Simulation summary

Crystal  Symmetry  Case  Method  Electron work function [eV]  observed
CrB2  P6_3/mmc  (10-10)-oriented surface, no spin  DFT (r2SCAN)  4.2  CrB2 (P6/mmm): work function = 3.18 eV